DFT results

crystal & case & theory & remark & Al 2p3/2 core-level binding energy (CLBE, from the surface's pre-adsorption vacuum level, aligned to one measured peak) [eV] \\
\hline
bare amorphous Al2O3 & surface Al atom (bonded to 3 O, and to O of the adsorbate; 0.1 Å below the adsorbate-free surface's top heavy atom) beside intact adsorbed acetylacetone (enol), coverage 0.90 per nm² & r2SCAN ΔSCF on r2SCAN+rVV10 geometries & one small patch, and a learned potential made the glass; its calibration, in a metal, may not carry over; at best metastable, as a reacted form is lower & 79.57 \\